DFT results

When an O atom (bonded to 2 Ga and 1 Zn; 3.26 Å from the defect) at an O vacancy (charge +2; the missing O was bonded to 1 In, 2 Ga and 1 Zn; nearest metals In at 2.4 Å, Ga at 2.5 Å, Zn at 2.5 Å, Ga at 2.7 Å and Ga at 3.3 Å) in InGaZnO4 in a low-density amorphous state at 5.53 g/cm³ is calculated with DFT (r2SCAN) (remark: not checked against measurements; a learned potential made the glass; without the cell's charged background, about 0.2 eV higher per unit of positive charge; with the core hole its sign may differ), the initial-state O 1s binding energy relative to the average for oxygen in the defect-free film is 0.31 eV and the initial-state chemical shift of the O 1s XPS binding energy from the same atom's defect-free value is -0.21 eV.